DFT results

## orthorhombic magnesium chloride diammoniate (Imma, #74)
r²SCAN+rVV10 results
bulk/shear modulus ratio: 2.06
longitudinal sound velocity: 4.80 km/s
shear-wave speed c_s: 2.61 km/s
mean sound speed: 2.91 km/s
T_Debye: 389 K
minimum lattice thermal conductivity κ_min: 1.1 W/(m·K)